Calculated properties

orthorhombic Al₂W₃O₁₂ | PBE+U (remark: the highest of several in any direction) | LO phonon at Γ: 1018 cm⁻¹
schafarzikite (FeSb₂O₄) | PBE0 (remark: the highest of several in any direction) | LO phonon at Γ: 731 cm⁻¹
EuF2 (Fm-3m) | DFT (LDA) (remark: the same as its TO mode, since it is a metal in this method) | LO phonon at Γ: 196 cm⁻¹ [experimental value: zone-centre LO phonon 347 cm⁻¹ (fluorite, 298 K)]
delafossite CuInO₂ (R-3m) | DFT-PBEsol (remark: the highest of several in any direction) | LO phonon at Γ: 698 cm⁻¹
CuFeS2 (I-42d) | HSE06+D3 (remark: D3 may have made this false; the highest of several in any direction) | LO phonon at Γ: 415 cm⁻¹
hexagonal CdSe | revPBE+D3 (remark: the highest of several in any direction) | LO phonon at Γ: 205 cm⁻¹ [experimental value: zone-centre LO phonon 211 cm⁻¹ (wurtzite, single crystal, A1)]
kyawthuite (BiSbO₄) | RPBE (remark: the highest of several in any direction) | LO phonon at Γ: 664 cm⁻¹
zincochromite (ZnCr₂O₄) | DFT-r2SCAN (remark: the highest of several; with HSE06's ε∞) | LO phonon at Γ: 716 cm⁻¹
YAG (Y₃Al₅O₁₂) | r2SCAN+D3 (remark: the highest of several) | LO phonon at Γ: 864 cm⁻¹
orthorhombic Bi₂S₃ | B3LYP (remark: the highest of several in any direction) | LO phonon at Γ: 309 cm⁻¹
ErPO₄ (I4₁/amd) | r2SCAN0 (remark: the highest of several in any direction) | LO phonon at Γ: 1236 cm⁻¹
chalcopyrite AgGaS₂ | HSE06+D3 (remark: the highest of several in any direction) | LO phonon at Γ: 413 cm⁻¹
rock-salt EuSe (Fm-3m) | optB88-vdW (remark: the same as its TO mode, since it is a metal in this method) | LO phonon at Γ: 140 cm⁻¹ [experimental value: zone-centre LO phonon 182 cm⁻¹ (face centered cubic)]
T′-phase Nd₂CuO₄ | DFT-r2SCAN (remark: the highest of several in any direction; with HSE06's ε∞) | LO phonon at Γ: 623 cm⁻¹
wurtzite CdS (P63mc) | r2SCANh (remark: the highest of several in any direction) | LO phonon at Γ: 300 cm⁻¹ [experimental value: zone-centre LO phonon 302 cm⁻¹ (hexagonal, 298 K)]
Rb₂ZrF₆ (P-3m1) | DFT (LDA) (remark: the highest of several in any direction) | LO phonon at Γ: 598 cm⁻¹